Simulation summary

[rSCAN] PdCoSi4 (space group R-3m) (remark: doubtful: it includes the strain energy of another functional's geometry): ΔEf = -0.27 eV per atom
[r2SCAN] Ba3SrAu2O (space group P1) (remark: doubtful: it includes the strain energy of another functional's geometry): ΔEf = -1.24 eV per atom
[rSCAN] Ti3Mo2C2N3 (space group R3m) (remark: doubtful: it includes the strain energy of another functional's geometry): ΔEf = -1.03 eV per atom
[PBEsol] Hg5SSeTe3 (space group R3m): ΔEf = -0.14 eV per atom
[r2SCAN+rVV10] CaLa3Pd2Si2 (space group P1) (remark: doubtful: it includes the strain energy of another functional's geometry): ΔEf = -0.75 eV per atom
[r2SCAN] BaSrTaNbO6 (space group F-43m): ΔEf = -3.12 eV per atom
[SevenNet-0 (machine-learned potential)] Pb2Mg3S4Se (space group R3m): ΔEf = -0.97 eV per atom
[r2SCAN] NdCuSi (space group P4/nmm): ΔEf = -0.59 eV per atom
[r2SCAN+rVV10] GeSSe (space group P63mc): ΔEf = -0.24 eV per atom
[HSE06] Hf3TiFe4 (space group P4/mmm) (remark: doubtful: it includes the strain energy of another functional's geometry): ΔEf = 0.10 eV per atom
[r2SCAN] Zr4Ni5Ag3Sn4 (space group P-43m): ΔEf = -0.29 eV per atom
[r2SCAN] Mn9Cd3CN2 (space group P-3m1): ΔEf = -0.26 eV per atom
[PBEsol] Rb3TaSeTe3 (space group Cm), Cm order with 47% unlike pairs: ΔEf = -0.81 eV per atom
[r2SCAN+D3(BJ)] Sn2V2STe7 (space group P3m1): ΔEf = -0.18 eV per atom
[revTPSS] TaWSi4 (space group P4/nmm) (remark: doubtful: it includes the strain energy of another functional's geometry): ΔEf = -0.53 eV per atom
[PBEsol] Pb4SSe2Te (space group Cccm): ΔEf = -0.47 eV per atom
[SevenNet-l3i5+D3(BJ) (machine-learned potential)] MgTe2O5 (space group C2/c): ΔEf = -1.55 eV per atom
[PBEsol] Li2KICl2 (space group I-42m): ΔEf = -1.73 eV per atom
[r2SCAN+rVV10] Ti2TeSe6 (space group C2/m): ΔEf = -0.85 eV per atom
[r2SCAN] Zn2AlO4 (space group I4/mmm): ΔEf = -1.69 eV per atom
[LDA] CH3Br (space group Cmc21): ΔEf = -0.29 eV per atom
[TM] CoPtNi2Si5 (space group Imm2) (remark: doubtful: it includes the strain energy of another functional's geometry): ΔEf = -0.42 eV per atom
[vdW-DF3-opt1] Hf2Pd2GaBi (space group P-4m2): ΔEf = -0.55 eV per atom
[r2SCAN] Zn3SeTe2 (space group C2/c): ΔEf = -0.33 eV per atom